First-principles data

rhombohedral In₃GaAsSb₃ (R3m, #160) was studied in GGA-PBEsol, where its mean atomic volume equals 31 Å^3/atom.
Within GGA-PBEsol, the (11-20) surface of ZnAlAsS (R3m) (5.9 Å film) is found to have an IP of 5.6 eV.
Within GGA-PBEsol, rhombohedral MoNi₂Si₃ (R3m, #160) is found to have a lowest optical phonon frequency at Γ (imaginary shown as negative) of 122.7 cm^-1.
A neutral Ga-on-As antisite (next to 3 Ga and 1 In) in In2Ga2P3As (Pm) (32-atom cell, from the pure elements) was studied in HSE (remark: doubtful: it includes the strain energy of another functional's geometry), where its energy of formation equals 2.5 eV.
A 2D sheet of NbMo₂Se₆ was studied in HSE06+SOC, where its IP equals 5.7 eV.
Within r²SCAN, a neutral vacancy on the Co sublattice (V_Co) in tetragonal Sc₃CoIn₂ (P4/mmm, #123) (periodic cell with 24 atoms) is found to have a mean radial shift ⟨Δr⟩ of the defect's first neighbours (negative if inward) of -0.029 Å and a maximum host-atom displacement of 0.031 Å.
A 2D sheet of rhombohedral VSe₂H (R3m, #160) (1 ML) was studied in r²SCAN, where its IP equals 6.1 eV.
Within r²SCAN+rVV10, a Pb atom occupying a Sn lattice site (Pb_Sn) in monoclinic SnGe₂Si₉ (Cm, #8) (1 in every 4 substituted) is found to have a substitution energy of 0.7 eV.
Within HSE, an Au atom occupying a Pt lattice site (Au_Pt) (site 1 of 5) in tetragonal VPt₁₄Zn (P4/mmm, #123) (1 in every 28 substituted) is found to have a mean density of states in a window of roughly ±0.4 eV centred on E_F of 0.699 states/eV per atom.
Within r²SCAN, a (101̄0)-oriented surface of trigonal La₃BiSe₂ (P3̄m1, #164) (15.2 Å slab) is found to have a mean density of states in a window of roughly ±0.2 eV centred on E_F of 0.548 states/eV per atom.
Within r²SCAN+rVV10, a neutral vacancy on the N sublattice (V_N) (site 1 of 2) in hexagonal BN (P6̄m2, #187) (periodic cell with 48 atoms) is found to have a total spin magnetic moment of the cell of 1 Bohr magnetons and a maximum site-projected spin moment of 0.049 Bohr magnetons.
K substituting for Sr (11-fold site) in Sr6PtBi2 (P-62m) (1 in 18) was studied in HSE, where its mean density of states in a window of roughly ±0.4 eV centred on E_F equals 0.489 states/eV per atom.